Simulation summary

At the PBE0-D3(BJ) level, the gas-phase reaction NbF5 + H2 → NbHF4 + HF (remark: not checked against measurements) shows a reaction enthalpy at 298 K of 146.6 kJ/mol and a reaction entropy at 298 K and 1 bar of 33 J/(mol K).

At the GGA-PBEsol level, N atoms dispersed at random in the lattice interstices of Al (space group Fm-3m, no. 225) (N_defects/N_sites = 12.0/100) shows a typical distance from N to the nearest N of 3.13 Å, a typical distance from N to the nearest Al of 1.87 Å and a typical distance from Al to the nearest Al of 2.79 Å.

According to transition-state theory on HSE06-D3(BJ)//r²SCAN+rVV10, the reaction Si2H6(g) → Si2H5* + H* (dissociative adsorption) at the two atoms of one dimer (bare Si and bare Si) on clean Si(001)-2×1, with one Ge atom just under the site (2.36 nm² cell) (remark: r2SCAN+rVV10 missed its lab check on barriers) has a log10 of the rate constant of crossing the barrier in s⁻¹ (from the adsorbed state, 1000 °C) of 10.7.

At the ωB97M-V//PBE0-D3(BJ) level, gaseous Fe(CO)4(CNMe) (CNMe: methyl isocyanide) shows a ground-state spin multiplicity of 1.

At the LDA level, a 5-layer stack of BN in Ab Ba Ac Ba Ab stacking (registry given bottom first, anions in caps) (remark: not checked against measurements) shows a mean electrostatic potential at layer 2's atoms minus layer 1's (from the bottom) of 19.6 mV, a mean electrostatic potential at layer 3's atoms minus layer 2's (from the bottom) of 139.1 mV, a mean electrostatic potential at layer 4's atoms minus layer 3's (from the bottom) of -139.1 mV and a mean electrostatic potential at layer 5's atoms minus layer 4's (from the bottom) of -19.6 mV.

According to r²SCAN, an In atom (neighbours O at 2.04, 2.09, 2.29 and 2.44 Å; H at 1.72 Å; nearest metal Zn at 3.12 Å; 1.72 Å from the defect) at an O vacancy holding two H (charge 0; as two H on metals; the missing O was bonded to 2 In and 1 Zn; nearest metals In at 2.0 Å, Zn at 2.1 Å, In at 2.1 Å, Zn at 3.6 Å and Zn at 3.6 Å) in amorphous InGaZnO4 with a low mass density of 5.53 g cm⁻³ (remark: such values missed their lab check, which had only other elements; a learned potential made the glass) has a quadrupole coupling C_Q of ¹¹⁵In of -491 MHz and a field-gradient asymmetry η of 0.54.

At the HSE06-D3(BJ)//r²SCAN+rVV10 level, the etch step (*Si)2(*SiF)Si• + BCl3(g) → (*Si)2(*SiF)SiCl + BCl2(g) (the dangling bond taking Cl from BCl3) on mono-F-terminated Si(100)-(2×1) (one F bonded to each dimer atom) (A = 1.18 nm² per surface cell) (remark: not checked against measurements) shows a reaction energy (from the separated reactants to the separated products) of 0.95 eV.

According to ωB97M-V/SMD//B3LYP-D4 with no outer waters, the [Fe(C2H3N3)(H2O)5]3+ cation in aqueous media (octahedral, sextet, ligand bound by 1 ring N, protonated at ring N; ligand, in any protonation state: 1,2,4-triazole) has an intrinsic atomic orbital charge on Fe of 2.00 e, an intrinsic atomic orbital charge on the 1,2,4-triazole ligand of 0.27 e, a mean intrinsic atomic orbital charge per water ligand of 0.15 e, an intrinsic atomic orbital charge on the most positive H of 0.461 e and a spin population on Fe of 4.40.